Simulation summary

With DFT-r2SCAN, we obtain for an In atom (bonded to 6 O; 3.02 Å from the defect) at interstitial H (charge -1; as a hydroxyl; nearest metals In at 2.4 Å, Zn at 2.5 Å, Ga at 2.6 Å, Zn at 2.9 Å and In at 3.0 Å) in non-crystalline InGaZnO$_4$ (remark: such values missed their lab check, which had only other elements; a learned potential made the glass; the structure isn't a minimum in HSE06; it may ionize in a larger cell; metals trap two of the electrons, and in HSE06 such forms are almost never as stable as charge +1) an indium-115 quadrupolar coupling C_Q of -269 MHz and an asymmetry parameter η of the electric field gradient tensor of 0.40.